We ran DFT (PBEsol) on a neutral missing N atom (next to 1 Mg and 3 Sn) in rhombohedral magnesium tin nitride (MgSnN$_{2}$) (R3m, rhombohedral) (vs. pure elements, 28 atoms/cell) and found that its formation energy is 1.73 eV.